Simulation summary

r²SCAN+rVV10 run on KMgBi [P4/nmm] finished: mean atomic volume = 33 Å^3/atom